Calculated properties

We ran r2SCAN-D4//ωB97X-D3(BJ) on the gas-phase ion-pair formation e⁻ + Ti(NMe2)3 → Ti(NMe2)2⁺ + NMe2⁻ + e⁻ (remark: not checked against measurements) and found that its thermochemical onset at 0 K is 8.78 eV.

When the gas-phase dissociative ionization e⁻ + Hmmp → CH3OCHC(CH3)2OH + H⁺ + 2 e⁻ (parent molecule: 1-methoxy-2-methyl-2-propanol) is calculated with PBE0-D3(BJ)//ωB97X-D3(BJ), the thermochemical onset at 0 K is 17.54 eV.

We ran PBE0-D3(BJ)//ωB97X-D3(BJ) on dissociative electron ionisation of isolated SiH(OH)3 (products: SiH(OH)2, OH⁺, 2 e⁻) (remark: not checked against measurements) and found that its thermochemical onset at 0 K is 18.50 eV.

We ran CCSD(T)//ωB97X-D3(BJ) on the gas-phase ion-pair formation e⁻ + HfCl3(SMe) → HfCl3⁺ + SMe⁻ + e⁻ (remark: not checked against measurements) and found that its thermochemical onset at 0 K is 9.87 eV.

We ran B2GP-PLYP-D3(BJ)//ωB97X-D3(BJ) on the gas-phase dissociative ionization e⁻ + InH(OH)2 → In(OH)2⁺ + H + 2 e⁻ (remark: not checked against measurements) and found that its thermochemical onset at 0 K is 10.51 eV.

We ran ωB97M-V//ωB97X-D3(BJ) on the gas-phase dissociative ionization e⁻ + MoCl2(NMe2) → MoCl2⁺ + NMe2 + 2 e⁻ (remark: not checked against measurements) and found that its thermochemical onset at 0 K is 12.01 eV.

When the gas-phase dissociative ionization e⁻ + V(O)Me2 → V(O)Me + CH3⁺ + 2 e⁻ is calculated with CCSD(T)//ωB97X-D3(BJ) (remark: not checked against measurements; some of this molecule's thresholds have a large triples correction), the thermochemical onset at 0 K is 12.49 eV.

When the gas-phase dissociative electron attachment e⁻ + IrMe → Ir⁻ + CH3 is calculated with CCSD(T)//ωB97X-D3(BJ) (remark: not checked against measurements), the thermochemical onset at 0 K is 1.21 eV.

We ran B2GP-PLYP-D3(BJ)//ωB97X-D3(BJ) on ion-pair dissociation of gaseous Li(OH) into Li⁺ and OH⁻ by electron impact (remark: not checked against measurements) and found that its thermochemical onset at 0 K is 8.05 eV.

We ran ωB97M-V//ωB97X-D3(BJ) on the formation of the GeH2I⁺/I⁻ ion pair in electron collisions with free GeH2I2 molecules (remark: not checked against measurements) and found that its thermochemical onset at 0 K is 7.37 eV.

We ran B2GP-PLYP-D3(BJ)//ωB97X-D3(BJ) on the gas-phase ion-pair formation e⁻ + BMe2(OiPr) → BMe(OiPr)⁺ + CH3⁻ + e⁻ (remark: not checked against measurements) and found that its thermochemical onset at 0 K is 9.66 eV.

We ran r2SCAN-D4//ωB97X-D3(BJ) on the formation of the COBr⁺/Br⁻ ion pair in electron collisions with free COBr2 molecules (remark: not checked against measurements) and found that its thermochemical onset at 0 K is 7.58 eV.

We ran PBE0-D3(BJ)//ωB97X-D3(BJ) on the gas-phase dissociative ionization e⁻ + SiMe3(dmp) → SiMe3⁺ + dmp + 2 e⁻ (dmp: 3-dimethylaminopropyl) (remark: not checked against measurements) and found that its thermochemical onset at 0 K is 9.87 eV.

When the CF2Cl⁻ + I dissociation channel of electron attachment to an isolated CF2ClI molecule is calculated with ωB97M-V//ωB97X-D3(BJ) (remark: not checked against measurements), the thermochemical onset at 0 K is -0.04 eV.

When the electron-induced loss of a singly charged hydrogen cation from gas-phase ZrH4 leaving neutral ZrH3 and 2 free electrons is calculated with PBE0-D3(BJ)//ωB97X-D3(BJ) (remark: not checked against measurements), the thermochemical onset at 0 K is 16.57 eV.

When the gas-phase dissociative electron attachment e⁻ + Ti(C5Me5)(OMe) → Ti(C5Me5) + OCH3⁻ is calculated with PBE0-D3(BJ)//ωB97X-D3(BJ) (remark: not checked against measurements; a ground state's spin is unsure), the thermochemical onset at 0 K is 3.45 eV.

When the gas-phase dissociative ionization e⁻ + ZnMe(NEt2) → ZnMe⁺ + NEt2 + 2 e⁻ is calculated with B2GP-PLYP-D3(BJ)//ωB97X-D3(BJ) (remark: not checked against measurements), the thermochemical onset at 0 K is 10.33 eV.

When the gas-phase dissociative ionization e⁻ + Pt(CO)2 → Pt(CO) + CO⁺ + 2 e⁻ is calculated with ωB97M-V//ωB97X-D3(BJ) (remark: not checked against measurements), the thermochemical onset at 0 K is 16.19 eV.

We ran B2GP-PLYP-D3(BJ)//ωB97X-D3(BJ) on the gas-phase ion-pair formation e⁻ + WF4Cl2 → WF4Cl⁺ + Cl⁻ + e⁻ (remark: not checked against measurements) and found that its thermochemical onset at 0 K is 8.26 eV.

When the gas-phase dissociative ionization e⁻ + Mo(C4H6) → Mo⁺ + 1,3-C4H6 + 2 e⁻ (ligand: butadiene) is calculated with B2GP-PLYP-D3(BJ)//ωB97X-D3(BJ) (remark: not checked against measurements; a ground state's spin is unsure), the thermochemical onset at 0 K is 8.39 eV.

We ran r2SCAN-D4//ωB97X-D3(BJ) on dissociative electron ionisation of isolated FeH(CO)4 (products: FeH(CO)3, CO⁺, 2 e⁻) (remark: not checked against measurements) and found that its thermochemical onset at 0 K is 15.50 eV.

When the gas-phase dissociative ionization e⁻ + MgCl(OMe) → Mg(OMe)⁺ + Cl + 2 e⁻ is calculated with r2SCAN-D4//ωB97X-D3(BJ) (remark: not checked against measurements), the thermochemical onset at 0 K is 12.17 eV.

When the formation of the PtCl⁺/O⁻ ion pair in electron collisions with free PtOCl molecules is calculated with CCSD(T)//ωB97X-D3(BJ) (remark: not checked against measurements; some of this molecule's thresholds have a large triples correction; a ground state's spin is unsure), the thermochemical onset at 0 K is 12.24 eV.

When the gas-phase DI channel e⁻ + CrOF2 → 2e⁻ + CrOF⁺ + F is calculated with ωB97M-V//ωB97X-D3(BJ) (remark: not checked against measurements), the thermochemical onset at 0 K is 14.26 eV.